{"compound": "atomic H adsorbed on Ru(0001) precovered with 12.6 Si per nm²", "system": "1.59 nm² cell", "method": "RPBE//rev-vdW-DF2", "remark": "the same calculation in rev-vdW-DF2 missed its lab check on clean surfaces; an adsorbed state may be short-lived; the layer has a lower arrangement that the search missed; the search may have missed a lower arrangement of the layer; the clean surface's cell may differ in width", "change in E_ads with respect to the pristine surface (positive = less strongly bound) [eV]": 0.03}
{"compound": "zincblende Al₀.₆₇Sc₀.₃₃N containing substitutional Si (8.33 at.%, cation basis) and C (8.33 at.%, anion basis)", "system": "fully relaxed Al₂₈Sc₁₆Si₄C₄N₄₄ supercell, one special quasi-random structure", "method": "r2SCAN+rVV10", "volume per cation [Å3]": 23.22}
{"compound": "fluorinated monoclinic HfO2(001), with 7.6 bridging F per nm²", "system": "surface Hf atom (bonded to 4 O and 2 F, and to O of the adsorbate; 1.0 Å below the adsorbate-free surface's top heavy atom) beside reacted hexafluoroacetylacetone (enol) (split into C5HF6O2 (on Hf) and H (on O)), coverage 0.95 per nm²", "method": "HSE06 ΔSCF on r2SCAN+rVV10 geometries", "remark": "its lab check passed, but had no case like this; one of several forms of this termination; the surface is metastable, as it has a lower form; other products may be lower; less sure for a transition metal in a compound", "Hf 4f7/2 chemical shift referenced to the substrate's own Hf 4f7/2 line [eV]": 0.12}
{"compound": "*CH₃C(CH)O → *CH₃C(C)O + *H over Pt(111)", "method": "rev-vdW-DF2", "remark": "not checked against measurements", "energy change of the surface reaction, each species adsorbed on its own [eV]": -0.13}
{"compound": "AlN(101̄0) with one NH₂ on each surface Al atom and one H on each surface N atom", "system": "Si atom (in Cl3Si; bonded to 3 Cl, and to 2 N of the surface) of the adsorbed product of the step N-H* + SiCl4 → N-SiCl3* + HCl, at a coverage of 1.08/nm²", "method": "HSE06 ΔSCF on r2SCAN+rVV10 geometries", "remark": "its lab check passed, but had no case like this; the product may have lower forms", "Si 2p3/2 core ionization energy (relative to the vacuum level of the surface with no adsorbate, calibrated using one experimental peak) [eV]": 106.46}
{"compound": "initially clean Ir(100) after adsorption of 0.9 Br atoms per nm²", "system": "reaction Br(g) → Br(surface), lateral cell area of 1.18 nm²", "method": "rev-vdW-DF2//r2SCAN+rVV10", "remark": "r2SCAN+rVV10 missed its lab check", "mean reaction energy between zero coverage and this coverage [eV]": -3.27}
{"compound": "HfO₄Zr", "space_group": "Pc", "system": "Sr_{Hf}–Sr_{Hf} complex, polar orthorhombic phase, Hf and Zr in alternate (001) planes, charge -1, spin 1/2, about C1 symmetry, nucleus: Hf with 7 O at 2.04 to 2.28 Å, 3.11 Å from the atom with the most spin", "method": "HSE06", "remark": "this charge is never the stable one", "net spin within the atom's Voronoi cell [electrons]": -0.004, "d contribution to the site's PAW-sphere spin magnetisation [electrons]": -0.003}
{"compound": "amorphous Ga-Zn-O with Ga:Zn = 2:1", "system": "Ga atom (bonded to 4 O at 1.81 to 1.87 Å), sample 8, generated by quenching, no defect introduced", "method": "r2SCAN with semicore states", "remark": "such values missed their lab check; a learned potential made the glass; the sign means little, as η is near 1", "⁷¹Ga quadrupole coupling constant (C_Q) [MHz]": 12.6}
{"compound": "transition state of the gas-phase oxidative addition Rh(C2H4)2(acac) + N2H4 → Rh(C2H4)2(acac)(NH2)2", "system": "singlet path; acac: acetylacetonate", "method": "ωB97X-D3(BJ)", "remark": "spin-contaminated", "d(N–N) of the breaking bond [Å]": 2.06, "Mayer bond order (MBO) of the N–N bond being broken": 0.55, "rhodium–nitrogen distance in the shorter forming bond [Å]": 1.96, "Rh-N Mayer bond order of the shorter forming bond": 0.72, "longer forming Rh-N bond length [Å]": 2.14, "Rh-N MBO at the longer forming bond": 0.61}
{"compound": "adsorbed Pb monomer on clean α-Al₂O₃(0001)", "method": "HSE06+D3(BJ)//r2SCAN+rVV10", "remark": "the same calculation in r2SCAN+rVV10 missed its lab check on metal adatoms", "adatom adsorption energy, E_ads = E(slab+atom) − E(slab) − E(atom) [eV]": -1.698}
{"compound": "dissociation of adsorbed CHN(CH)CH₂CHN into adsorbed CHN(CH)CHCHN and H on the Co/Si-terminated CoSi₂(110) surface", "method": "harmonic transition-state theory on optB88-vdW//rev-vdW-DF2", "remark": "the same calculation in rev-vdW-DF2 missed its lab check on barriers", "log10 k_fwd (s⁻¹) at 200 °C": 5.2, "log10 k_fwd (s⁻¹) at 300 °C": 6.6, "log10 k_fwd (s⁻¹) at 400 °C": 7.6, "common logarithm of the rate constant of the back reaction in s⁻¹ per site, at 300 °C and unit coverages": 5.5}
{"compound": "hexagonal CMo", "space_group": "P6̄m2", "system": "point defect Si_{C}, rich limits from the elemental reference phases or the onset of spontaneous vacancy formation, neglecting secondary compound phases", "method": "PBEsol on r2SCAN geometries", "remark": "not checked against measurements", "solution energy of Si under Mo-rich conditions, relative to bulk Si [eV]": 2.28, "solution energy of Si under C-rich conditions, relative to bulk Si [eV]": 2.73}